DFT results

SrMgCu<sub>2</sub>As<sub>2</sub> in #164 was studied in PET-MAD-S 1.6 (machine-learned potential) (remark: without LO-TO splitting), where its highest zone-center phonon frequency equals 228 cm⁻¹.

Li<sub>3</sub>VO<sub>4</sub> in #217 was studied in HSE06, where its density equals 3.379 g/cm³, its mean distance to the nearest neighbour equals 1.876 Å, its lattice constant a equals 8.112 Å and its mean distance from the V site to its 3 nearest neighbours equals 1.727 Å.

Within GLLB-SC, RbZnAuTe2 in Cmme is found to have a calculated band gap of 2.5 eV.

Within CHGNet 0.3.0 (machine-learned potential), BiNiO<sub>3</sub> in #160 is found to have a bulk modulus of 80 GPa.

Within rVV10, ordered Sb<sub>2</sub>S<sub>0.5</sub>Se<sub>0.5</sub>Te<sub>2</sub> in #8 is found to have a calculated smallest direct gap of 0.222 eV.

Within HSE06+BSE, Rb<sub>2</sub>SnH<sub>5</sub>F in #107 (ε = +2.25% along [100], all other strain components zero) is found to have a binding energy of the lowest direct exciton of 0.947 eV.

K2NiF4-type Ba<sub>2</sub>SnO<sub>4</sub> was studied in r2SCAN, where its bulk modulus equals 110 GPa.

In2Al2SbAs3 in P3m1 was studied in GAM, where its lowest optical phonon at the zone centre (negative if imaginary) equals 36.88 cm⁻¹.